Computed values

ordered Ge$_{0.5}$Si$_{0.5}$O$_2$ in C2, under uniaxial strain of -4.5% in the [001] direction by PBE => longest distance from O to its first shell of neighbours 1.749 Å, mean transverse strain 0.260 %
natrite (Na$_2$CO$_3$), (001) biaxial strain, ε = -0.75% by PBE => longest distance from O to its first shell of neighbours 1.301 Å, strain normal to the (001) plane 0.770 %
BaSnZr$_2$O$_6$ in Pmm2, (001) biaxial strain, ε = -0.5% by r²SCAN => longest distance from O to its first shell of neighbours 2.370 Å
TiSi$_2$O$_6$ in C2, (001) biaxial strain, ε = -0.75% by PBE => longest distance from O to its first shell of neighbours 1.817 Å, strain normal to the (001) plane 0.178 %
Nb$_2$O$_5$ in Pmmn, (010) biaxial strain, ε = +1.5% by r²SCAN => longest distance from O to its first shell of neighbours 2.179 Å, strain normal to the (010) plane -1.197 %
ordered Ta$_{0.5}$Nb$_{0.5}$O$_2$ in Cmmm by PBEsol => longest distance from O to its first shell of neighbours 2.069 Å
ordered Ba$_{0.5}$Sr$_{0.5}$TaO$_3$ in Amm2, under uniaxial strain of +2.4% in the [100] direction by PBE => longest distance from O to its first shell of neighbours 2.110 Å, mean transverse strain -0.730 %
NaLaTi$_2$O$_6$ in Pmm2, under 2.5 GPa by LDA => longest distance from O to its first shell of neighbours 1.999 Å, change in volume -1.203 %